DFT results

Task: estimate the r2SCAN shifted to the HSE06 gap result for BaTiIrO6 [P312].
Answer: refractive index at 589 nm (across c) 2.90 and refractive index at 589 nm (along c) 2.38

Q: What does r2SCAN+U shifted to the HSE06 gap give for MgV4O10 [P-1]?
A: The refractive index at 589 nm (at 28° from a) is 2.16, the refractive index at 589 nm (at 27° from b) is 2.20 and the refractive index at 589 nm (at 41° from c) is 2.45.

Q: What does r2SCAN+rVV10 shifted to the HSE06 gap give for C9H17CoN6 [P-1]?
A: The refractive index at 589 nm (at 37° from c) is 1.61, the refractive index at 589 nm (at 20° from b) is 1.66 and the refractive index at 589 nm (at 35° from a) is 1.71.

Q: What does r2SCAN shifted to the HSE06 gap give for Na3Cd3ReO8 [R-3m]?
A: The refractive index at 589 nm (across c) is 2.47 and the refractive index at 589 nm (along c) is 2.06.

Q: What does r2SCAN+U shifted to the HSE06 gap give for Yb2Co3O8 [C2]?
A: The refractive index at 589 nm (nearly perpendicular to the ab plane) is 2.42, the refractive index at 589 nm (at 7° from a) is 2.53 and the refractive index at 589 nm (along b) is 2.55.

Task: estimate the r2SCAN shifted to the HSE06 gap result for MgSi(BO3)2 [R-3].
Answer: refractive index at 589 nm (across c) 1.73 and refractive index at 589 nm (along c) 1.66

Task: estimate the r2SCAN+rVV10 shifted to the HSE06 gap result for RbScSe2 [P6_3/mmc].
Answer: refractive index at 589 nm (across c) 2.64 and refractive index at 589 nm (along c) 2.42

Task: estimate the r2SCAN+rVV10 shifted to the HSE06 gap result for CsNaZnTe2 [C2/c].
Answer: refractive index at 589 nm (perpendicular to the bc plane) 2.40, refractive index at 589 nm (along b) 2.43 and refractive index at 589 nm (along c) 2.51

Q: What does r2SCAN+rVV10 shifted to the HSE06 gap give for C14H22Cd2N6O12 [P-1]?
A: The refractive index at 589 nm (at 43° from c) is 1.61, the refractive index at 589 nm (at 38° from b) is 1.66 and the refractive index at 589 nm (at 22° from a) is 1.77.

Q: What does r2SCAN+rVV10 shifted to the HSE06 gap give for BePH3 [C2]?
A: The refractive index at 589 nm (perpendicular to the ab plane) is 1.76, the refractive index at 589 nm (along a) is 1.89 and the refractive index at 589 nm (along b) is 1.92.

Task: estimate the r2SCAN+U+rVV10 shifted to the HSE06 gap result for RbFeBr3 [C2/c].
Answer: refractive index at 589 nm (at 32° from a) 1.88, refractive index at 589 nm (along b) 1.88 and refractive index at 589 nm (at 28° from c) 1.93

Q: What does r2SCAN shifted to the HSE06 gap give for PbBiO2I [I4mm]?
A: The refractive index at 589 nm (across c) is 2.71 and the refractive index at 589 nm (along c) is 2.55.

Q: What does r2SCAN shifted to the HSE06 gap give for AgBS2O8 [P4/ncc]?
A: The refractive index at 589 nm (across c) is 1.68 and the refractive index at 589 nm (along c) is 1.66.

Task: estimate the r2SCAN+U shifted to the HSE06 gap result for CaMg6NiO8 [P4/mmm].
Answer: refractive index at 589 nm (across c) 1.81 and refractive index at 589 nm (along c) 1.77

Task: estimate the r2SCAN+U shifted to the HSE06 gap result for RaCo3V2O8(OH)2 [R-3m].
Answer: refractive index at 589 nm (across c) 2.06 and refractive index at 589 nm (along c) 2.10

Q: What does r2SCAN shifted to the HSE06 gap give for LaGdCu2O4 [P-3m1]?
A: The refractive index at 589 nm (across c) is 2.20 and the refractive index at 589 nm (along c) is 2.05.